Simulation summary

Task: estimate the HSE result for silicon incorporated on the arsenic sublattice in monazite-type LaAsO₄ [P2₁/c] (1 in 4).
Answer: unit-cell parameter a 6.778 Å, unit-cell edge length b 7.194 Å, c-axis lattice parameter 8.505 Å, average distance from the dopant site to its 4 nearest neighbors 1.635 Å and volume change per atom -0.352 %

Task: estimate the r²SCAN result for As substituting for Ge (next to 1 C) in Ge5Si9C2 [Pmm2] (1 in 20).
Answer: unit-cell parameter a 3.734 Å, unit-cell edge length b 14.95 Å, c-axis lattice parameter 5.235 Å, average distance from the dopant site to its nearest neighbor 2.033 Å and volume change per atom 0.013 %

Q: What does r²SCAN give for tin incorporated on the bismuth sublattice in BiCu₄Mg [F4̄3m] (25% Sn)?
A: The unit-cell parameter a is 7.118 Å, the average distance from the dopant site to its 16 nearest neighbors is 2.942 Å and the volume change per atom is -1.810 %.

Q: What does r²SCAN give for SnNiBaGe₂ [I4mm]?
A: The unit-cell parameter a is 4.617 Å, the c-axis lattice parameter is 10.37 Å, the volumetric mass density is 6.908 g/cm^3, the average nearest-neighbor distance is 2.686 Å and the min. internuclear distance is 2.464 Å.

Q: What does r²SCAN give for Cu₃AsTe₄ [Fmm2]?
A: The unit-cell parameter a is 8.449 Å, the unit-cell edge length b is 8.464 Å, the c-axis lattice parameter is 11.85 Å, the volumetric mass density is 6.081 g/cm^3, the average nearest-neighbor distance is 2.560 Å and the average distance from As to its 4 nearest neighbors is 2.695 Å.

Task: estimate the HSE result for sulfur incorporated on the oxygen sublattice (4-fold site) in TaLaBa₂O₆ [C2/m] (4.17% S).
Answer: unit-cell parameter a 10.66 Å, unit-cell edge length b 6.175 Å, c-axis lattice parameter 6.226 Å, average distance from the dopant site to its nearest neighbor 2.486 Å and volume change per atom 2.366 %

Task: estimate the r²SCAN result for a substitutional ruthenium impurity (site 2 of 2) in 4H-Ge [P6₃/mmc] (1 in 32).
Answer: unit-cell parameter a 3.996 Å, c-axis lattice parameter 13.14 Å, average distance from the dopant site to its 4 nearest neighbors 2.386 Å and volume change per atom -0.367 %

Q: What does GGA-PBEsol give for iodine incorporated on the selenium sublattice (5-fold site) in Pd₃Se₄ [P1̄] (1 in 20)?
A: The unit-cell parameter a is 3.870 Å, the unit-cell edge length b is 6.361 Å, the c-axis lattice parameter is 6.572 Å, the average distance from the dopant site to its 5 nearest neighbors is 2.759 Å and the volume change per atom is 1.676 %.

Q: What does r²SCAN give for Nb₂Ta₂HfC₅ [C2/m]?
A: The unit-cell parameter a is 10.06 Å, the unit-cell edge length b is 4.503 Å and the c-axis lattice parameter is 7.116 Å.

Task: estimate the r²SCAN result for copper incorporated on the palladium sublattice in Ga₂Pd₄ScMg [P4/mmm] (1 in 16).
Answer: unit-cell parameter a 4.447 Å, c-axis lattice parameter 6.211 Å, average distance from the dopant site to its 14 nearest neighbors 2.882 Å and volume change per atom -0.457 %

Task: estimate the r²SCAN result for Ta₄C₂SbAs [P6̄m2].
Answer: unit-cell parameter a 3.348 Å, c-axis lattice parameter 12.34 Å, volumetric mass density 13.09 g/cm^3, average nearest-neighbor distance 2.356 Å and min. internuclear distance 2.205 Å

Task: estimate the r²SCAN result for Cd substituting for Li in Li2O [Fm-3m] (2.5% Cd).
Answer: unit-cell parameter a 4.645 Å, average distance from the dopant site to its 4 nearest neighbors 2.272 Å and volume change per atom 4.842 %

Q: What does r²SCAN give for cadmium incorporated on the thallium sublattice (6-fold site) in Tl₅Nb₂S₄Br₉ [C2/m] (1 in 10)?
A: The unit-cell parameter a is 12.14 Å, the unit-cell edge length b is 16.50 Å, the c-axis lattice parameter is 7.312 Å, the average distance from the dopant site to its 6 nearest neighbors is 2.863 Å and the volume change per atom is -2.123 %.

Task: estimate the HSE result for Rb₂GeBr₂I₂ [I4/mmm].
Answer: unit-cell parameter a 5.524 Å, c-axis lattice parameter 18.51 Å, volumetric mass density 3.864 g/cm^3, average nearest-neighbor distance 3.107 Å and min. internuclear distance 2.762 Å

Q: What does r²SCAN give for titanium incorporated on the antimony sublattice in RhSbO₄ [P2₁/c] (25% Ti)?
A: The unit-cell parameter a is 5.538 Å, the unit-cell edge length b is 4.623 Å, the c-axis lattice parameter is 5.564 Å, the average distance from the dopant site to its 6 nearest neighbors is 1.969 Å and the volume change per atom is -1.782 %.

Task: estimate the r²SCAN result for palladium incorporated on the germanium sublattice (next to 3 Co and 6 Ti) in CoTiGe [P31m] (1 in 9).
Answer: unit-cell parameter a 6.443 Å, c-axis lattice parameter 3.445 Å and average distance from the dopant site to its 9 nearest neighbors 2.585 Å